Computed values

Compound, Space group, Case, Theory, Remark, E_f [eV], measured
δ′-Ti₂N, -, "Oᵢ⁰, supercell of 30 atoms, under titanium-rich conditions", PBE, doubtful: it includes the strain energy of another functional's geometry, -4.90, -
GaAl₅Sb₆, #156, "Al_Sb⁰ (site 1 of 6), pure-element reservoirs, 48-atom supercell", PBEsol, doubtful: it includes the strain energy of another functional's geometry, 2.33, -
Zr₂N, #136, "Va_Zr⁰, supercell of 24 atoms, under zirconium-rich conditions", PBEsol, -, 4.17, -
ZrTi2O, Cmmm, "neutral Zr vacancy (4-fold site), 32-atom cell, from the pure elements", SevenNet-l3i5 (machine-learned potential), -, 1.41, -
Li₂TaNbO₆, #146, "Nb_Ta⁰, pure-element reservoirs, 40-atom supercell", SevenNet-0 (machine-learned potential), -, 1.17, -
Co₂ZrSi₂, #139, "Zr_Co⁰, pure-element reservoirs, 25-atom supercell", revPBE, doubtful: it includes the strain energy of another functional's geometry, 3.44, -
MoWTe₄, #2, "Va_Mo⁰, pure-element reservoirs, 24-atom supercell", optB88-vdW, doubtful: it includes the strain energy of another functional's geometry, 2.62, -
TeSe5, P1, "neutral Te vacancy, 30-atom cell, Te-rich", PBE, -, 1.28, -
ZrNbN₂, #156, "Va_Zr⁰, pure-element reservoirs, 36-atom supercell", PET-OMat-S (machine-learned potential), -, 2.01, -
AgAl, R-3m, "neutral Ag vacancy, 32-atom cell, Al-rich", r2SCAN+D3(BJ)-ATM, -, 0.69, -
Ti₂CSn MAX phase, -, "Hᵢ⁰, pure-element reservoirs, 32-atom supercell", LAK, doubtful: it includes the strain energy of another functional's geometry, 0.84, -
Al2AsSb, R3m, "neutral O interstitial, 28-atom cell, from the pure elements", SCAN, doubtful: it includes the strain energy of another functional's geometry, -1.95, -
CuAg₇O₄, #166, "Cu_Ag⁰ (site 2 of 3), pure-element reservoirs, 24-atom supercell", PBE, -, -0.23, -
gray tin (Sn), -, "Va_Sn⁰, pure-element reservoirs, 32-atom supercell", PBEsol, doubtful, 1.85, "Sn (β, I41/amd): vacancy formation energy 0.51 eV"
CaGaGeH, #156, "Va_H⁰, pure-element reservoirs, 36-atom supercell", LAK, doubtful: it includes the strain energy of another functional's geometry, 0.54, -
Ti₃TaAl₈, #8, "Va_Al⁰ (site 1 of 5), pure-element reservoirs, 24-atom supercell", PET-MAD-S 1.6 (machine-learned potential), -, 1.71, -